Simulation summary

With r2SCAN meta-GGA, we obtain for a Hg substitutional on Al (site 1 of 2) in tetragonal Al₃Pt₁₂W [#123] (1 in 6) an average DOS within approximately ±0.4 eV of the Fermi level of 0.538 states/eV per atom. With N12, we obtain for trigonal LaMgNi₂P₂ [#164] (remark: doubtful: it includes the strain energy of another functional's geometry) a heat of formation of -0.98 eV atom⁻¹. Calculations on In substituting for Zr in a sheet of ZrPtSSe3 (1 in 6) with DFT (PBEsol) (remark: doubtful) yield a vacuum work function of 5.43 eV. Calculations on a (010) slab of monoclinic Cs₂K₂O₄Os [#12] (12.8 Å film) with r2SCAN meta-GGA yield a maximum local spin moment of 0.943 μ_B.